First-principles data

With HSE06, we obtain for SrCu2(TeO3)2Cl2 in P21 a calculated E_gap of 3.39 eV.

Calculations on cubic CuCr4RhSe8 in F-43m, #216 with r2SCAN yield a copper electric field gradient (Vzz) of 0.00 ×10²¹ V/m², a chromium electric field gradient (Vzz) of -0.93 ×10²¹ V/m², a (Vxx − Vyy)/Vzz at the Cr site of 0.00, a Cr quadrupolar coupling magnitude of 3.38 MHz, a highest zero-field quadrupole resonance frequency of the Cr nuclei of 1.69 MHz and a rhodium electric field gradient (Vzz) of 0.00 ×10²¹ V/m².

With r²SCAN+U, we obtain for monoclinic Mg2NiO3 in C2/m, #12 an elastic tensor component C46 of -7.6 GPa.

Calculations on orthorhombic Ti2Rh3Ir3 in Pmmm, #47 with r2SCAN (remark: metallic, and in good metals electrons carry most of the heat) yield a K/G of 1.75, a longitudinal sound velocity vL of 5.90 km/s, a shear-wave speed cs of 3.36 km/s, a Debye sound velocity vD of 3.74 km/s, a Debye temperature of 460 K and a minimum lattice thermal conductivity of 1.2 W m-1 K-1.

Calculations on orthorhombic BaLaZn4 in Imm2, #44 with r2SCAN yield a spectral extent of optical hyperbolicity of 0.00 eV and an average imaginary part of the interband relative permittivity (800–2500 nm) of 47.

Calculations on CuRuO3F in P-1 with r2SCAN yield an elastic tensor component C24 of 24.0 GPa, an elastic tensor component C25 of -9.4 GPa, an elastic tensor component C26 of -50.9 GPa, an elastic tensor component C34 of 42.0 GPa, an elastic tensor component C35 of 23.0 GPa and an elastic tensor component C36 of -2.8 GPa.

With r²SCAN+rVV10, we obtain for C13H10N4O4 in P-1 a number of electrons in occupied 2p states per N atom of 2.7 and a centre of gravity of the occupied N 2p states with respect to the top of the valence band of -6.09 eV.

With r²SCAN+rVV10, we obtain for RbNaZn2Sb2 in P-3m1 a valence-band separation Ev1 − Ev2 of 0.00 eV.

With r2SCAN, we obtain for rhombohedral CsBaAu3H6 in R3, #146 an E_hull of 48 meV/atom, an energy of cohesion of 2.75 eV per atom, a density of 5.70 g/cm³ and a ΔEf with SOC of -0.299 eV per atom.

With r2SCAN, we obtain for monoclinic LaHgO2Br in P21/m, #11 an effective electron mass in the a direction of 0.29 m0, an electron effective mass along b of 0.81 m0 and an out-of-plane (⊥ ab) electron effective mass m* of 1.1 m0.

With r2SCAN, we obtain for tetragonal Au2NbAl in P4/mmm, #123 a niobium electric field gradient (Vzz) of 6.00 ×10²¹ V/m², a (Vxx − Vyy)/Vzz at the Nb site of 0.00, a Nb quadrupolar coupling magnitude of 46.4 MHz, a highest zero-field quadrupole resonance frequency of the Nb nuclei of 7.73 MHz, an aluminum electric field gradient (Vzz) of -0.31 ×10²¹ V/m² and a (Vxx − Vyy)/Vzz at the Al site of 0.00.

Calculations on tetragonal LaNiIrAs2 in P4/nmm, #129 with r2SCAN yield a 450 nm reflectance of 39 %, a 550 nm reflectance of 35 %, a 633 nm reflectance of 42 % and a 650 nm reflectance of 43 %.

Calculations on LaIrAl3 in I4mm with r2SCAN yield a 450 nm reflectance of 47 %, a 550 nm reflectance of 56 %, a 633 nm reflectance of 57 % and a 650 nm reflectance of 57 %.

Calculations on monoclinic Ba2Sr2Ag3 in C2/m, #12 with r2SCAN yield a number of electrons in occupied 5p states per Ba atom of 6.0, a centre of gravity of the occupied Ba 5p states with respect to the Fermi energy of -14.56 eV, a number of electrons in occupied 4d states per Ag atom of 9.9 and a centre of gravity of the occupied Ag 4d states with respect to the Fermi energy of -5.08 eV.

With HSE06, we obtain for triclinic C11H4F3NS in P-1, #2 a calculated E_gap of 4.21 eV.

Calculations on orthorhombic Ca2RhZn2 in Immm, #71 with r2SCAN yield a zinc electric field gradient (Vzz) of 6.55 ×10²¹ V/m², a (Vxx − Vyy)/Vzz at the Zn site of 0.55, a Zn quadrupolar coupling magnitude of 19.3 MHz and a highest zero-field quadrupole resonance frequency of the Zn nuclei of 5.50 MHz.

Calculations on tetragonal CuZnAl4 in I41/amd, #141 with r2SCAN yield an average volume per atom of 16.4 Å³ per atom.

With r2SCAN, we obtain for triclinic Hf2ON2 in P1, #1 a cohesive energy including spin-orbit coupling of 7.36 eV per atom.

With r2SCAN, we obtain for tetragonal Mg2Cu5Zn in P4/mmm, #123 a number of electrons in occupied 3d states per Cu atom of 9.8, a centre of gravity of the occupied Cu 3d states with respect to the Fermi energy of -3.16 eV, a number of electrons in occupied 3d states per Zn atom of 10 and a centre of gravity of the occupied Zn 3d states with respect to the Fermi energy of -7.52 eV.

With r²SCAN+rVV10, we obtain for Pd2InF8 in C2/m a number of electrons in occupied 4d states per Pd atom of 8.1, a centre of gravity of the occupied Pd 4d states with respect to the Fermi energy of -2.68 eV, a number of electrons in occupied 5s states per In atom of 0.4, a centre of gravity of the occupied In 5s states with respect to the Fermi energy of -7.59 eV, a number of electrons in occupied 5p states per In atom of 0.5 and a centre of gravity of the occupied In 5p states with respect to the Fermi energy of -5.88 eV.

With r²SCAN+rVV10, we obtain for La2CoGaSb in P4/mmm an unscreened free-carrier plasma energy ħω_p of 3.73 eV, a lowest principal unscreened plasma frequency of 3.53 eV, a lowest plasmon energy of 13.12 eV, an αs (opaque sample) of 51 %, a luminous transmittance of a 10 nm thick film of 26 % and a spectral extent of optical hyperbolicity of 0.00 eV.

Calculations on rhombohedral Li2PaIrO6 in R-3, #148 with r²SCAN shifted to the HSE06 gap yield a no(589 nm) of 2.77 and a RI at 589 nm (along c) of 2.09.

With r²SCAN+U+rVV10, we obtain for Ca3MnI8 in R-3m a shortest Mn–I distance of 2.96 angstrom and a shortest Ca–I distance of 3.10 angstrom.

Calculations on rhombohedral Sc4NiPdCu2 in R-3m, #166 with r2SCAN yield an ε′(633 nm) of -2.1 and an imaginary part of the relative permittivity at 633 nm of 7.0.

Calculations on MoZn3 in Cmmm with r2SCAN yield an absorption cross section per unit volume of a small sphere in water from 400 to 700 nm of 12 μm²/μm³ and an absorption cross section per unit volume of a small sphere in water from 700 to 1350 nm of 4.6 μm²/μm³.

Calculations on tetragonal GdMnSi in P4/nmm, #129 with r2SCAN yield a (ρλ)_max (worst transport axis) of 51.7 ×10⁻¹⁶ Ω m² and a spin polarization of the current of 16 %.

With r²SCAN+rVV10, we obtain for tetragonal Ca8Bi5As in I-4, #82 a mean Bader effective charge QB of Ca of 1.37 e, a mean Bader effective charge QB of Bi of -1.78 e and a mean Bader effective charge QB of As of -2.04 e.

With r2SCAN, we obtain for SrPdO2 in Cmcm an E_hull of 119 meV/atom, an energy of cohesion of 4.67 eV per atom and a density of 5.93 g/cm³.

Calculations on cubic Sc2IrGa in Fm-3m, #225 with r2SCAN yield an interband part of Im ε(ω) at a photon energy of 3 eV of 14 and an interband part of Im ε(ω) at a photon energy of 5 eV of 13.

With r²SCAN+rVV10, we obtain for trigonal SrCa2Bi2 in P-3m1, #164 a strontium electric field gradient (Vzz) of 0.33 ×10²¹ V/m², a (Vxx − Vyy)/Vzz at the Sr site of 0.00, a Sr quadrupolar coupling magnitude of 2.41 MHz, a highest zero-field quadrupole resonance frequency of the Sr nuclei of 0.402 MHz, a calcium electric field gradient (Vzz) of 0.67 ×10²¹ V/m² and a (Vxx − Vyy)/Vzz at the Ca site of 0.00.

With r²SCAN+rVV10, we obtain for triclinic C15H10N4O2 in P-1, #2 a mh* at 17° from [10−1] of 7.5 m0, a mh* at 30° from [1−11] of 19 m0 and a mh* at 18° from [110] of 33 m0.

Calculations on orthorhombic V6FeRu in Cmmm, #65 with r2SCAN yield a NN V–V separation of 2.53 angstrom, a shortest V–Fe distance of 2.54 angstrom and a shortest V–Ru distance of 2.55 angstrom.